First-principles data

Pnma Ni2Si(101) on Ia-3 Dy2O3(110); r²SCAN+rVV10 with HSE06 band edges (remark: this method failed a lab check: a barrier's change between two metals on one substrate; 4f levels left out); electron Schottky barrier: 2.12 eV; hole Schottky barrier: 3.37 eV
B3 AlSb(110) with an orthorhombic AuSn4(001) overlayer; r²SCAN+rVV10 with HSE06 band edges (remark: this method failed a lab check: a barrier's change between two metals on one substrate); electron Schottky barrier: 1.05 eV; hole Schottky barrier: 0.502 eV
single-layer MoTe2/Sc(10-10) interface; r²SCAN+rVV10 with HSE06 band edges (remark: this method failed a lab check: a barrier's change between two contacts, against spectra); electron Schottky barrier: 0.744 eV; hole Schottky barrier: 0.632 eV
orthorhombic Rb2PtS2(011) with a hexagonal Ti(10-10) overlayer; r²SCAN+rVV10 with HSE06 band edges (remark: this method failed a lab check: a barrier's change between two metals on one substrate); electron Schottky barrier: 0.351 eV; hole Schottky barrier: 2.06 eV
Cmcm TiSi2(010) on Fm-3m RbF(100); r²SCAN+rVV10 with HSE06 band edges (remark: this method failed a lab check: a barrier's change between two metals on one substrate); electron Schottky barrier: 2.12 eV; hole Schottky barrier: 5.62 eV
orthorhombic perovskite NdScO3(101) with a face-centered cubic Au(100) overlayer, lattice match 3; r²SCAN+rVV10 with HSE06 band edges (remark: this method failed a lab check: a barrier's change between two metals on one substrate; 4f levels left out); electron Schottky barrier: 3.75 eV; hole Schottky barrier: 2.37 eV
Ru(0001)/LiF(110) stack; r²SCAN+rVV10 with HSE06 band edges; electron Schottky barrier: 6.16 eV
Na in contact with AlGaSb2(001); r²SCAN with HSE06 band edges (remark: this method failed a lab check: a barrier's change between two contacts on one III–V crystal; this method failed a lab check: a barrier's change between two nitrides or other such compounds on Si or Ge); electron Schottky barrier: 0.720 eV; hole Schottky barrier: 0.128 eV
Ta(110)/baddeleyite-type HfO2(001) stack; r²SCAN+rVV10 with HSE06 band edges; electron Schottky barrier: 1.39 eV
Fm-3m TiN(100) on P-6m2 InSe(0001); r²SCAN+rVV10 with HSE06 band edges (remark: this method failed a lab check: a barrier's change between two metals on one substrate); electron Schottky barrier: -0.491 eV; hole Schottky barrier: 1.59 eV
hexagonal MoS2(0001) with a body-centered cubic Li(111) overlayer; r²SCAN+rVV10 with HSE06 band edges (remark: this method failed a lab check: a barrier's change between two metals on one substrate); electron Schottky barrier: 0.495 eV; hole Schottky barrier: 0.952 eV
rhombohedral NaN3(11-20) with a hexagonal MnSb(10-10) overlayer; r²SCAN+rVV10 with HSE06 band edges (remark: this method failed a lab check: a barrier's change between two metals on one substrate); electron Schottky barrier: 1.59 eV; hole Schottky barrier: 3.64 eV
P-6m2 MoP(10-10) on Pnma SrV2O6(100); r²SCAN+rVV10 with HSE06 band edges (remark: this method failed a lab check: a barrier's change between two metals on one substrate); electron Schottky barrier: 0.518 eV; hole Schottky barrier: 3.69 eV
Fm-3m Pd(100) on Pnma LaInO3(100); r²SCAN+rVV10 with HSE06 band edges (remark: this method failed a lab check: a barrier's change between two metals on one substrate); electron Schottky barrier: 1.81 eV; hole Schottky barrier: 2.54 eV
orthorhombic InPO4(011) with a 3C-Ag(100) overlayer; r²SCAN+rVV10 with HSE06 band edges (remark: this method failed a lab check: a barrier's change between two metals on one substrate); electron Schottky barrier: 1.32 eV; hole Schottky barrier: 3.21 eV
monoclinic BiVO4(010) with a tetragonal CoSn2(101) overlayer; r²SCAN+rVV10 with HSE06 band edges (remark: this method failed a lab check: a barrier's change between two metals on one substrate); electron Schottky barrier: 0.301 eV; hole Schottky barrier: 2.84 eV